rev-vdW-DF2 gives the band of the O-H stretch of OH bonded to Si (one mode per cell) at the reacting site before the step O-SiMe3* + SiH2Cl2 → O-SiH2Cl* + SiMe3Cl (earlier: SiMe3(NMe2) binds at O-H and loses NMe2 as HNMe2) on α-cristobalite SiO₂(101) slab bearing 4.9 single silanols (≡Si-OH) per square nanometer of surface (slab model with a cell area of 1.6 nm²) a d_avg of the bonds involved in the stretching mode of 0.974 angstrom.